Calculated properties

Task: estimate the r2SCAN result for low-density a-InGaZnO₄ containing one V_O, ρ = 5.24 g cm⁻³ (168-atom sample no. 7) (remark: a learned potential made the glass; not checked against measurements).
Answer: ⟨E⟩ over all locally relaxed O sites minus E of the most stable configuration found, charge state +2 1.89 eV and σ(E) across all O sites, charge state +2, local relaxation only 0.87 eV